[r²SCAN ΔSCF on r²SCAN+rVV10 geometries] HfO2(-111) (monoclinic, hydroxylated, 2.3 terminal OH nm⁻² + 2.3 bridging OH nm⁻²), Si atom (in Cl5Si2; bonded to 3 Cl and Si) of the adsorbed product of the step O-H* + Si2Cl6 → O-Si(SiCl3)Cl2* + HCl (SiCl3 = trichlorosilyl), coverage 0.76 per nm² (remark: not checked against measurements; the product may have lower forms): ΔEB(Si 2p3/2) relative to Si coordinated by 3 Cl and one Si in Si2Cl6 gas = -2.40 eV, initial-state Si 2p3/2 CLS vs. Si with 3 Cl and one Si as nearest neighbors in Si2Cl6 vapor = -1.47 eV, final-state contribution to the Si 2p3/2 core-level shift relative to Si bonded to 3 Cl and Si in gas-phase Si2Cl6 = -0.93 eV
[PBEsol ΔSCF on r²SCAN+rVV10 geometries] uncovered (111) face of CoSi2 with a terminal silicon–cobalt–silicon trilayer, Si atom (bonded to 3 H and N) of intact adsorbed SiH3(NEt2), coverage 0.91 per nm² (remark: not checked against measurements; at best metastable, as a reacted form is lower): core-level Si 2p3/2 binding-energy shift (relative to Si bonded to 3 H and N in gaseous SiH3(NEt2), after adding the adsorbate-free surface's work function) = -0.21 eV
[r²SCAN ΔSCF on r²SCAN+rVV10 geometries] α-cristobalite SiO2(101) with 4.9 single silanols per nm², Si atom (in C3H9O3Si; bonded to 3 C, and to O of the surface) of the adsorbed product of the step O-SiMe3* + O3 → O-SiMe2(CH2-OOOH)* (earlier: SiMe3(NMe2) binds at O-H and loses NMe2 as HNMe2), coverage 0.61 per nm² (remark: not checked against measurements; the product may have lower forms): Si 2p3/2 core-level shift relative to Si bonded to N and 3 C in gas-phase SiMe3(NMe2) = 0.86 eV, initial-state part of the Si 2p3/2 shift (relative to Si bonded to N and 3 C in gaseous SiMe3(NMe2)) = 1.38 eV, final-state (screening) part of the Si 2p3/2 shift (relative to Si bonded to N and 3 C in gaseous SiMe3(NMe2)) = -0.52 eV
[r²SCAN ΔSCF on r²SCAN+rVV10 geometries] adsorbate-free W(110), Si atom (bonded to 3 C and Cl) of intact adsorbed SiMe3Cl, coverage 0.88 per nm² (remark: not checked against measurements; at best metastable, as a reacted form is lower; a charge-transfer final state, so the main line may lie higher): ΔBE(Si 2p3/2) vs. Si bonded to 3 C and Cl in Me3SiCl(g) after adding Φ of the adsorbate-free surface = -0.58 eV, final-state (screening) part of the Si 2p3/2 shift (relative to Si bonded to 3 C and Cl in gaseous SiMe3Cl, after adding the adsorbate-free surface's work function) = -2.03 eV
[PBEsol ΔSCF on r²SCAN+rVV10 geometries] adsorbate-free Ru(0001), Si atom (in SiH; bonded to H, and to 3 Ru of the surface; one of 2 alike) of reacted Si2H6 (split into H2Si2 (on Ru) and 4 × H (on Ru)), coverage 0.99 per nm² (remark: not checked against measurements; other products may be lower): vacuum-referenced Si 2p3/2 binding-energy shift (work function of the adsorbate-free surface added) vs. gas-phase Si2H6 (Si bonded to 3 H and Si) = -1.96 eV
[r²SCAN ΔSCF on r²SCAN+rVV10 geometries] bare NiSi(010), in the setting Pnma, whose b is the shortest axis, Si atom (bonded to H and 3 C) of intact adsorbed SiHMe3, coverage 0.89 per nm² (remark: not checked against measurements; the thin slab distorts; the surface is metastable, as it has a lower form): core-level Si 2p3/2 binding-energy shift (relative to Si bonded to H and 3 C in gaseous SiHMe3, after adding the adsorbate-free surface's work function) = -0.81 eV, initial-state part of the Si 2p3/2 shift (relative to Si bonded to H and 3 C in gaseous SiHMe3, after adding the adsorbate-free surface's work function) = 1.37 eV, final-state (screening) part of the Si 2p3/2 shift (relative to Si bonded to H and 3 C in gaseous SiHMe3, after adding the adsorbate-free surface's work function) = -2.18 eV
[r²SCAN ΔSCF on r²SCAN+rVV10 geometries] β-Si3N4(0001) termination carrying 6.0 NH2 + 6.0 NH per nm², Si atom (in H2ISi; bonded to 2 H and I, and to N of the surface) of the adsorbed product of the step N-H* + SiH2I2 → N-SiH2I* + HI, coverage 0.67 per nm² (remark: not checked against measurements; the product may have lower forms): Si 2p3/2 core-level shift relative to Si bonded to 2 H and 2 I in gas-phase SiH2I2 = -2.36 eV, initial-state component of the Si 2p3/2 chemical shift with respect to silicon bonded to 2 hydrogen and 2 iodine atoms in gaseous SiH2I2 = -1.63 eV, final-state contribution to the Si 2p3/2 core-level shift relative to Si bonded to 2 H and 2 I in gas-phase SiH2I2 = -0.73 eV
[PBEsol ΔSCF on r²SCAN+rVV10 geometries] clean C54 TiSi2(001) surface, Si atom (in H7NSi3; bonded to 2 H and N, and to Si and Ti of the surface) of reacted trisilylamine (split into H8NSi3 (on Si and Ti) and H (on Si and Ti)), coverage 0.64 per nm² (remark: not checked against measurements; the thin slab distorts; the surface is metastable, as it has a lower form; other products may be lower): Si 2p3/2 core-level shift (CLS) referenced to Si coordinated by 3 H and N in gas-phase SiH3(NSi2H6), aligned to the vacuum level by adding the adsorbate-free surface's work function = -2.64 eV
[r²SCAN ΔSCF on r²SCAN+rVV10 geometries] pristine surface of amorphous InGaZnO4, Si atom (bonded to 3 Cl, and to O of the surface) of intact adsorbed SiHCl3, coverage 0.86 per nm² (remark: not checked against measurements; one small patch, and a learned potential made the glass; partly dissociated, with a bond stretched by over 18%; at best metastable, as a reacted form is lower): ΔBE(Si 2p3/2) vs. Si bonded to H and 3 Cl in SiHCl3(g) = -0.28 eV, initial-state part of the Si 2p3/2 shift (relative to Si bonded to H and 3 Cl in gaseous SiHCl3) = 1.19 eV, final-state (screening) part of the Si 2p3/2 shift (relative to Si bonded to H and 3 Cl in gaseous SiHCl3) = -1.47 eV
[PBEsol ΔSCF on r²SCAN+rVV10 geometries] adsorbate-free Ir(111), Si atom (in SiH; bonded to H, and to 3 Ir of the surface) of reacted SiH4 (split into SiH (on Ir) and 3 × H (on Ir)), coverage 0.98 per nm² (remark: not checked against measurements; other products may be lower): silicon 2p3/2 core-electron binding energy shift (ΔCEBE) from Si bonded to 4 H in gaseous SiH4, after addition of the work function of the surface without adsorbate = -1.52 eV
[PBEsol ΔSCF on r²SCAN+rVV10 geometries] (110) surface of molybdenum with a 2×1 superstructure of oxygen in threefold hollows at half-monolayer coverage, Si atom (in Cl3Si; bonded to 3 Cl, and to O of the surface) of reacted SiCl4 (split into Cl3Si (on O) and Cl (on Mo)), coverage 0.89 per nm² (remark: not checked against measurements; other products may be lower): silicon 2p3/2 core-electron binding energy shift (ΔCEBE) from Si bonded to 4 Cl in gaseous SiCl4, after addition of the work function of the surface without adsorbate = -1.68 eV
[r²SCAN ΔSCF on r²SCAN+rVV10 geometries] H-covered Si(100)-p(2×1) with all dimers doubly occupied (one H per dimer Si), Si atom (in SiH2; bonded to 2 H, and to 2 Si of the surface) of reacted SiH2 (inserted into a surface Si-Si bond), coverage 0.85 per nm² (remark: not checked against measurements; other products may be lower): XPS chemical shift of Si 2p3/2 vs. Si bonded to 2 H in SiH2(g) = -3.84 eV, initial-state term of ΔEB(Si 2p3/2) relative to Si attached to 2 H in SiH2 gas = -0.53 eV, Si 2p3/2 core-level shift minus its initial-state part, relative to Si bonded to 2 H in gas-phase SiH2 = -3.31 eV
[HSE06 ΔSCF on r²SCAN+rVV10 geometries] bare α-Al2O3(0001), Si atom (bonded to 4 Cl) of intact adsorbed SiCl4, coverage 0.73 per nm² (remark: not checked against measurements; at best metastable, as a reacted form is lower): XPS chemical shift of Si 2p3/2 vs. Si bonded to 4 Cl in SiCl4(g) = -0.28 eV
[HSE06 ΔSCF on r²SCAN+rVV10 geometries] hydroxylated monoclinic ZrO2 (-111) facet with 4.5 μ-OH groups per nm², Si atom (bonded to 2 N and 2 C) of intact adsorbed SiMe2(NMe2)2, coverage 0.75 per nm² (remark: not checked against measurements; a bond of the surface opens): Si 2p3/2 BE shift vs. Si bonded to 2 N and 2 C in Me2Si(NMe2)2(g) = 0.34 eV
[r²SCAN ΔSCF on r²SCAN+rVV10 geometries] uncovered, distorted (100) face of TaN in its cubic phase, Si atom (in C3H9Si; bonded to 3 C, and to Ta of the surface) of reacted SiMe3(NHSiMe3) (split into C3H10NSi (on Ta) and C3H9Si (on Ta)), coverage 0.65 per nm² (remark: not checked against measurements; the thin slab distorts; the surface is metastable, as it has a lower form; the slab is probably too thin, so it may be 0.4 eV off; other products may be lower): core-level Si 2p3/2 binding-energy shift (relative to Si bonded to N and 3 C in gaseous SiMe3(NHSiMe3), after adding the adsorbate-free surface's work function) = -2.94 eV, initial-state part of the Si 2p3/2 shift (relative to Si bonded to N and 3 C in gaseous SiMe3(NHSiMe3), after adding the adsorbate-free surface's work function) = -0.57 eV, final-state (screening) part of the Si 2p3/2 shift (relative to Si bonded to N and 3 C in gaseous SiMe3(NHSiMe3), after adding the adsorbate-free surface's work function) = -2.37 eV
[PBEsol ΔSCF on r²SCAN+rVV10 geometries] bare Cu(111), Si atom (in SiH3; bonded to 3 H, and to 3 Cu of the surface) of the adsorbed product of the step SiH4 → SiH3* + H*, coverage 1.14 per nm² (remark: not checked against measurements; the product may have lower forms): silicon 2p3/2 core-electron binding energy shift (ΔCEBE) from Si bonded to 4 H in gaseous SiH4, after addition of the work function of the surface without adsorbate = -2.53 eV
[RPBE ΔSCF on r²SCAN+rVV10 geometries] bare RuAl(110), Si atom (bonded to 2 F, and to 2 Ru of the surface) of intact adsorbed SiF2, coverage 1.00 per nm² (remark: not checked against measurements): silicon 2p3/2 core-electron binding energy shift (ΔCEBE) from Si bonded to 2 F in gaseous SiF2, after addition of the work function of the surface without adsorbate = -5.14 eV
[PBEsol ΔSCF on r²SCAN+rVV10 geometries] pristine TiN(100), Si atom (bonded to N and 3 C) of intact adsorbed SiMe3(NMe2), coverage 0.86 per nm² (remark: not checked against measurements; the hole is probably overscreened in this small cell): core-level Si 2p3/2 binding-energy shift (relative to Si bonded to N and 3 C in gaseous SiMe3(NMe2), after adding the adsorbate-free surface's work function) = -0.63 eV
[HSE06 ΔSCF on r²SCAN+rVV10 geometries] bare Ge(100) in the p(2×2) buckled-dimer reconstruction, Si atom (bonded to N and 3 C) of intact adsorbed SiMe3(NMe2), coverage 0.78 per nm² (remark: not checked against measurements): Si 2p3/2 core-level shift relative to Si bonded to N and 3 C in gas-phase SiMe3(NMe2) = 0.40 eV
[HSE06 ΔSCF on r²SCAN+rVV10 geometries] AlN(10-10) with 1 ML of OH on Al and 1 ML of H on N (1 ML = one per top-layer atom of that element), Si atom (in Cl3Si; bonded to 3 Cl, and to O of the surface) of reacted SiCl4 (split into Cl3Si (on O) and Cl (with no bond to the surface)), coverage 1.08 per nm² (remark: not checked against measurements; the surface is metastable, as it has a lower form; other products may be lower): XPS chemical shift of Si 2p3/2 vs. Si bonded to 4 Cl in SiCl4(g) = -2.41 eV